DFT results

[N12-SX] Al3B5N5As3 [P3m1]: calculated band gap = 0.0 eV
[DFT (LDA)] Nb2AlC MAX phase [P63/mmc]: calculated band gap = 0.0 eV; vs measured: band gap = 0 eV (MAX phase, a metal, no gap)
[DFT-HSE06] Ca2NbIrO6 [Fm-3m, #225]: electron effective mass = 0.96 electron masses
[MS-B86bl] LiCu8 [I4/mmm, #139]: density of states within about 0.2 eV of the Fermi level = 0.302 states/eV per atom
[DFT-PBEsol] Cs3SO4H [P-43m, #215]: volume = 23 Å³ per atom
[DFT-PBEsol] Sr9Cd4Bi9 [Pbam, #55], ε_biax = -1% in the (010) plane: volume = 33 Å³ per atom
[MACE-MPA-0 (machine-learned potential)] MnSnCl6 [P312, #149] (remark: not the ground state): volume = 25 Å³ per atom
[DFT (LDA)] AgAl5 [P-3m1]: calculated band gap = 0.0 eV
[CHGNet 0.3.0 (machine-learned potential)] Cs2WOBr5 [I4mm, #107]: volume = 37 Å³ per atom
[DFT-r2SCAN] AgGaTe2 [P-4m2]: density = 5.857 g/cm³, mean distance to the nearest neighbour = 2.690 Å, lattice constant a = 4.332 Å, lattice constant c = 6.537 Å, mean distance from the Te site to its 4 nearest neighbours = 2.714 Å; vs measured: AgGaTe2 (chalcopyrite, I-42d): density = 5.96 g/cm³
[DFT-HSE06] Cd4SeSPo2 [Aem2]: calculated band gap = 0.6 eV
[DFT (LDA)] TiB2 [P6/mmm, #191], lattice parameters set to CrB2 values: calculated band gap = 0.0 eV; vs measured: unstrained TiB2 (P6/mmm): band gap = 0 eV (a metal, no gap)
[HISS] Ni12AlP3 [P4/mmm, #123], pressurized to 12 GPa: density of states within about 0.4 eV of the Fermi level = 0.330 states/eV per atom
[SOGGA] Cu4Ag [I4/m, #87]: formation energy = 0.1 eV per atom
[GW (G₀W₀@r2SCAN)] HCdOF [Pmn21]: calculated smallest direct gap = 4.376 eV
[DFT-r2SCAN] Mn2Au3Al [P4mm, #99]: density of states within about 0.2 eV of the Fermi level = 0.245 states/eV per atom, spin polarisation near the Fermi level = -2.85 %, largest spin moment on one atom = 4.223 μB